DFT results

LiHfPtGa (#216)
functional: LDA
directional harmonic mean hole mass ⟨1/m<sub>h</sub>*⟩⁻¹: 0.629 m₀

pyrochlore lanthanum zirconate, -1% biaxial strain in the (001) plane
functional: HSE06
remark: doubtful
directional harmonic mean hole mass ⟨1/m<sub>h</sub>*⟩⁻¹: 0.802 m₀